We ran r2SCAN on hcp Mg [P63/mmc] (+2% biaxial strain in the (0001) plane) and found that its mean magnitude of the group velocity on the Fermi surface is 10.30 10⁵ m/s. When orthorhombic Sr2Pd3Ag4 [Fmmm] is calculated with HSE06, the theoretical E_g is 0.00 eV. When tetragonal Zn2ScPd3 [P4/mmm] is calculated with r2SCAN, the E_f is -0.71 eV atom⁻¹. We ran PBEsol on Ta2P3 [C2/m] and found that its average volume per atom is 16.8 Å³/atom. When Ba5Zn6 [P-6m2] is calculated with r2SCAN, the bulk modulus K is 23 GPa. When monoclinic NbWRu2Ni4Si10 [C2] (at 4.5 GPa) is calculated with r2SCAN, the average volume per atom is 14.0 Å³/atom. When tetragonal Ba2CoOsO6 [I4/mmm] (on the lattice of Sr2CoOsO6) is calculated with r2SCAN, the electronic DOS in a window of about ±0.2 eV centered on the Fermi energy is 0.626 states/eV per atom, the spin polarisation in the vicinity of the Fermi level is 42.83 % and the max. atomic spin moment m_s is 2.663 μ_B. We ran B1WC on Sc2S2Se [R3m] and found that its theoretical E_g is 2.14 eV. We ran r2SCAN on rhombohedral TiVWCo9 [R3m] (-3.6% biaxial strain in the (11-20) plane, other dimensions held) and found that its mean distance to the closest neighbouring atom is 2.371 angstrom, its minimum distance from W to its nearest neighbors is 2.430 angstrom and its maximum first-shell bond length around tungsten is 2.501 angstrom. When rhombohedral PbZrO3 [R-3] (+1.5% uniaxial strain along [0001]) is calculated with r2SCAN, the CBM effective mass is 0.95 m₀. When orthorhombic ScNi2Ga [Cmcm] is calculated with PBEsol, the bulk modulus K is 139 GPa. When trigonal Ga2AlNAs2 [P-3m1] (on the lattice of In2AlNAs2) is calculated with HSE12, the electronic DOS in a window of about ±0.2 eV centered on the Fermi energy is 0.282 states/eV per atom.